- C15 SrPd$_2$, lattice parameters set to CaPd$_2$ values: r²SCAN density of states N(E) averaged over approximately E$_F$ ± 0.2 eV 0.365 states/eV per atom, Voigt–Reuss–Hill shear modulus 46.15 GPa, VRH-averaged elastic modulus E 123.7 GPa, stiffness matrix element C11 174.7 GPa, stiffness matrix element C12 105.7 GPa, stiffness matrix element C44 56.10 GPa
- In3Bi (space group Fm-3m): GGA-PBE density of states N(E) averaged over approximately E$_F$ ± 0.2 eV 0.525 states/eV per atom
- TiPtSiGe (space group Pmc2$_1$, no. 26), (001) in-plane biaxial strain of +4.5%: GGA-PBE density of states N(E) averaged over approximately E$_F$ ± 0.2 eV 0.581 states/eV per atom, strain energy per atom 26.34 meV per atom, mean biaxial stress (tension positive) 5.737 GPa
- RhCd (space group P63/mmc): GGA-PBE density of states N(E) averaged over approximately E$_F$ ± 0.2 eV 0.787 states/eV per atom, average v$_F$ 4.841 10⁵ m/s
- TaWS2Se2, sheet: GGA-PBEsol density of states N(E) averaged over approximately E$_F$ ± 0.2 eV 0.481 states/eV per atom
- HgInS$_2$ (space group P6$_3$/mmc, no. 194): r²SCAN density of states N(E) averaged over approximately E$_F$ ± 0.2 eV 0.257 states/eV per atom
- Bi$_2$CuO$_4$ (space group I4/mmm, no. 139): GGA-PBEsol (remark: doubtful) density of states N(E) averaged over approximately E$_F$ ± 0.2 eV 0.226 states/eV per atom
- Ga$_2$NP (space group P-6m2, no. 187): PBE+D3(BJ) (remark: doubtful) density of states N(E) averaged over approximately E$_F$ ± 0.2 eV 0.058 states/eV per atom
- MoWSe$_6$ (space group P4mm, no. 99): GGA-PBEsol (remark: doubtful) density of states N(E) averaged over approximately E$_F$ ± 0.2 eV 0.344 states/eV per atom
- Cd$_2$SeTe (space group R-3m, no. 166): LDA density of states N(E) averaged over approximately E$_F$ ± 0.2 eV 0.325 states/eV per atom, average v$_F$ 5.171 10⁵ m/s
- Ni$_6$SbS$_2$ (space group I4mm, no. 107): GGA-PBE density of states N(E) averaged over approximately E$_F$ ± 0.2 eV 0.906 states/eV per atom
- PdPtCo$_2$O$_4$ (space group C2/m, no. 12), (100) in-plane biaxial strain of +3%: r²SCAN density of states N(E) averaged over approximately E$_F$ ± 0.2 eV 0.125 states/eV per atom
- WPtSe$_4$ (space group P3m1, no. 156), lattice parameters set to WSnSe$_4$ values: rev-vdW-DF2 density of states N(E) averaged over approximately E$_F$ ± 0.2 eV 0.202 states/eV per atom
- CaZrPd$_4$Bi$_2$ (space group R-3m, no. 166), under an applied pressure of 2 GPa: GGA-PBE density of states N(E) averaged over approximately E$_F$ ± 0.2 eV 0.264 states/eV per atom
- PtCo$_3$Si$_4$ (space group Amm2, no. 38), (010) in-plane biaxial strain of +1%: GGA-PBE density of states N(E) averaged over approximately E$_F$ ± 0.2 eV 0.464 states/eV per atom, electron spin polarization in an energy window around E$_F$ -32.08 %, largest atomic spin magnetic moment 0.588 μB
- AgW (space group Pm-3m): GGA-PBE density of states N(E) averaged over approximately E$_F$ ± 0.2 eV 1.276 states/eV per atom, average v$_F$ 3.714 10⁵ m/s
- HgNiAs (space group P4/nmm, no. 129), under an applied pressure of 1.5 GPa: GGA-PBEsol (remark: doubtful) density of states N(E) averaged over approximately E$_F$ ± 0.2 eV 0.535 states/eV per atom
- LaPdRuSn$_2$ (space group I-4m2, no. 119), uniaxial [001] strain of +1.6%: GGA-PBEsol density of states N(E) averaged over approximately E$_F$ ± 0.2 eV 0.592 states/eV per atom, strain energy per atom 1.459 meV per atom, tension-positive uniaxial stress 1.444 GPa
- layered perovskite Sr$_2$MoO$_4$, under an applied pressure of 4 GPa: GGA-PBEsol density of states N(E) averaged over approximately E$_F$ ± 0.2 eV 0.338 states/eV per atom
- TiNbN$_2$ (space group P-6m2, no. 187): GGA-PBE density of states N(E) averaged over approximately E$_F$ ± 0.2 eV 0.472 states/eV per atom, average v$_F$ 3.591 10⁵ m/s
- AgNiSb2 (space group P-3m1): GGA-PBE density of states N(E) averaged over approximately E$_F$ ± 0.2 eV 0.374 states/eV per atom, average v$_F$ 7.143 10⁵ m/s
- HfCrN$_2$ (space group P3m1, no. 156): r²SCAN (remark: not the ground state) density of states N(E) averaged over approximately E$_F$ ± 0.2 eV 0.513 states/eV per atom, average v$_F$ 3.798 10⁵ m/s, electron spin polarization in an energy window around E$_F$ 22.94 %, largest atomic spin magnetic moment 2.803 μB
- PtNiSi$_2$ (space group Pmn2$_1$, no. 31), sheared by +1.12% between the [010] and [100] axes: GGA-PBE density of states N(E) averaged over approximately E$_F$ ± 0.2 eV 0.293 states/eV per atom, strain energy per atom 0.424 meV per atom, shear stress σ$_s$ 0.877 GPa
- rock-salt CrN: revPBE (remark: not the ground state; doubtful) density of states N(E) averaged over approximately E$_F$ ± 0.2 eV 1.104 states/eV per atom